First-principles data

formula & symmetry & system & theory & remark & result \\
\hline
niobium monoxide (NbO) & - & thin film exposing the (110) face, about 10 Å thick & r2SCAN+rVV10 & - & work function 3.15 eV \\
SrMg2Bi2 & C2/m & (110) surface, 9.0 Å film & HISS & - & electron affinity 3.42 eV \\
TiSn2S4Te2 & C2/m & - & rVV10 & - & volume 26.5 Å³/atom \\
Rh2CoSn & I4/mmm & - & PBEsol+DMFT & - & largest lasting moment of a d shell in the paramagnet 1.772 μB; largest instantaneous moment of a d shell 1.952 μB \\
SnSiTe3 & P-1 & Sb_Te center (site 2 of 3), 1 in 18 & HSE06 & doubtful: it includes the strain energy of another functional's geometry & substitution energy 1.27 eV \\
AgInSeTe & R3m & (11-20) surface, 4.4 Å film & PBEsol & - & computed band gap 1.67 eV \\
RhInO3 perovskite & - & (100) surface plane, 5.4 Å film & HSE06 & - & computed smallest direct gap 1.538 eV \\
Sr3GeO & Imma & - & HISS+SOC & - & computed widest gap near the Fermi level 0.752 eV; computed gap between filled and empty levels 0.752 eV \\
Ga4Ru3Fe & P4/mmm & - & PBEsol+DMFT & - & largest lasting moment of a d shell in the paramagnet 1.771 μB; largest instantaneous moment of a d shell 2.276 μB; mass enhancement of the quasiparticles 2.936 \\
AgYTeSe & P2/m & - & MACE-MPA-0 (machine-learned potential) & - & energy of mixing from YAgSe2 and YAgTe2 in the P-3m1 structure 6.503 meV/atom \\
RhMnTe & F-43m & (110) surface plane, 8.6 Å film & HSEsol & - & work function 4.65 eV \\
Ca2RuAgO6 & R3 & K substituting for Ca (site 1 of 2), 1 in 14 & HSE06 & doubtful: the run may have ended in a false, metastable or unconverged electronic or spin state & computed gap between filled and empty levels 0.000 eV \\
magnesium aluminate spinel & - & Hg_Al center, 1 in 16 & LC-ωPBE & - & net spin moment of the cell 1 μB; largest spin moment on one atom 0.259 μB \\
SnNi6TeSe & I4mm & (100) surface plane, 7.4 Å film & LDA & - & density of states within about 0.2 eV of the Fermi level 0.853 states/eV per atom \\
Co2SrPAs & I4mm & (100) surface plane, 3.8 Å film & PBEsol & doubtful & net magnetic moment 0.21 μB/atom \\
Pd3Ti2Te8Se2 & P3m1 & neutral Ti_Pd center (site 3 of 3), 45-atom cell & r2SCAN+rVV10+SOC & - & density of states within about 0.4 eV of the Fermi level 0.535 states/eV per atom \\